Q: What does r2SCAN+rVV10 give for rhombohedral RuAlCl$_{6}$ (R-3m, No. 166) (uniaxially strained by +1% along [0001]) (remark: not the ground state)?
A: The net spin moment is 0.00 μB/atom.

Task: estimate the optB86b-vdW result for BaYTe₂ (P4/mmm) (remark: doubtful: it includes the strain energy of another functional's geometry).
Answer: formation enthalpy -1.45 eV atom⁻¹

Task: estimate the PET-OMat-S (machine-learned potential) result for monoclinic Ba$_{3}$ZnCdSb$_{4}$ (Cm, No. 8).
Answer: VRH shear modulus G 17.03 GPa, isotropic Young's modulus in the Voigt–Reuss–Hill (VRH) scheme 42.98 GPa, maximum phonon frequency at Γ (simulation cell) 167.2 cm⁻¹, energy relative to the composition-weighted average of Ba$_{3}$Zn$_{2}$Sb$_{4}$ and Ba$_{3}$Cd$_{2}$Sb$_{4}$ in their C2/m forms 5.206 meV per atom, ν (Hill average) 0.262 and longitudinal sound speed in the polycrystalline material 3.061 km/s

Task: estimate the mBJ result for Mg2Sn2P3As (C2).
Answer: conduction-band effective mass 0.20 mₑ

Task: estimate the PBEsol result for orthorhombic Rb$_{2}$TlNO$_{4}$ (Imm2, No. 44).
Answer: formation enthalpy -0.84 eV atom⁻¹

Task: estimate the PBEsol result for hexagonal Hf$_{4}$GaSnN$_{2}$ (P-6m2, No. 187).
Answer: elastic stiffness coefficient c$_{33}$ 274.4 GPa, elastic stiffness coefficient c$_{44}$ 113.8 GPa, ν (Hill average) 0.256, longitudinal sound speed in the polycrystalline material 4.921 km/s, shear sound speed (polycrystalline) 2.820 km/s and Debye temperature from elastic wave velocities 372.6 K

Task: estimate the r2SCAN result for tetragonal LaZn$_{4}$Ag$_{2}$ (I4/mmm, No. 139).
Answer: mean atomic volume 18.1 A^3/atom

Task: estimate the HSE06 result for monoclinic Mg$_{4}$Hg$_{2}$Se$_{4}$TeS (Cm, No. 8) (remark: doubtful).
Answer: reciprocal of the direction-averaged inverse hole effective mass 0.365 mₑ

Task: estimate the rVV10 result for monoclinic TiMoReS$_{6}$ (Cm, No. 8) (at 4.5 gigapascals).
Answer: frequency of the lowest Γ-point optical mode (negative values denote imaginary frequencies) 116.2 cm⁻¹

Q: What does SevenNet-0 (machine-learned potential) give for orthorhombic MgZnSe$_{2}$ (Pmn2$_{1}$, No. 31)?
A: The formation enthalpy is -0.95 eV atom⁻¹.

Task: estimate the r2SCAN result for monoclinic GaNbO$_{4}$ (gallium orthoniobate) (C2/m, No. 12) ((010) in-plane biaxial strain of +4.5%, no out-of-plane cell relaxation) (remark: without LO-TO splitting).
Answer: top zone-centre optical mode 837 cm⁻¹

Q: What does MACE-MPA-0 (machine-learned potential) give for cubic MgRh$_{3}$B (Pm-3m, No. 221)?
A: The formation enthalpy is -0.44 eV atom⁻¹.

Task: estimate the r2SCAN result for Co5Li (P4/mmm).
Answer: density 7.409 g cm⁻³, average nearest-neighbour interatomic distance 2.462 Å, lattice parameter along the a axis 2.474 Å, c-axis length 11.04 Å and average Co-site bond length (12 nearest neighbors) 2.500 Å

Task: estimate the HSE06 result for Ca2RhPt3 (R-3m) (+2.25% shear strain between [1-100] and [0001]).
Answer: DOS within ~0.2 eV of E$_{F}$ 0.313 states/eV per atom, elastic strain energy 1.843 meV per atom and τ 1.422 GPa

Task: estimate the HSE06 result for K2AuI (Fm-3m).
Answer: mean atomic volume 36.8 A^3/atom

Q: What does r2SCAN+rVV10 give for C (R-3m) (+3.6% shear strain between [1-100] and [0001]) (remark: doubtful: the cell may not be fully relaxed)?
A: The elastic strain energy is -0.263 meV per atom and the τ is -0.140 GPa.

Task: estimate the HSE06 result for rhombohedral Cd$_{5}$S$_{3}$SeTe (R3m, No. 160).
Answer: calculated smallest valence-to-conduction band gap at the same k-point 0.663 eV

Task: estimate the PET-OMAD-S+D3(BJ) (machine-learned potential) result for H4SnP2F2 (C2/m) (-3% biaxial strain in the (001) plane, other dimensions held) (remark: without LO-TO splitting).
Answer: top zone-centre optical mode 2424 cm⁻¹

Task: estimate the rSCAN result for TiNiP (P-6m2).
Answer: DOS within ~0.2 eV of E$_{F}$ 0.689 states/eV per atom and Fermi velocity averaged over the Fermi surface 3.116 10⁵ m/s

Q: What does PBEsol give for Zr2Pt2AlSb (I-42d)?
A: The VRH shear modulus G is 65.38 GPa, the isotropic Young's modulus in the Voigt–Reuss–Hill (VRH) scheme is 170.7 GPa, the elastic stiffness coefficient c$_{11}$ is 221.8 GPa, the elastic stiffness coefficient c$_{12}$ is 110.4 GPa and the elastic stiffness coefficient c$_{13}$ is 108.6 GPa.

Q: What does PBEsol+SOC give for triclinic Co$_{3}$Pt$_{6}$Ni$_{2}$Pd (P-1, No. 2)?
A: The calculated band-gap energy is 0.00 eV.

Task: estimate the PET-OMat-S (machine-learned potential) result for TlKHgTe (F-43m).
Answer: longitudinal sound speed in the polycrystalline material 1.841 km/s, shear sound speed (polycrystalline) 0.804 km/s and Debye temperature from elastic wave velocities 82.41 K

Q: What does SevenNet-0 (machine-learned potential) give for cubic WIr$_{7}$ (Fm-3m, No. 225)?
A: The bulk modulus B is 324 GPa.

Q: What does HSE12 give for monoclinic ZnBr$_{3}$ (C2, No. 5)?
A: The mean atomic volume is 36.6 A^3/atom.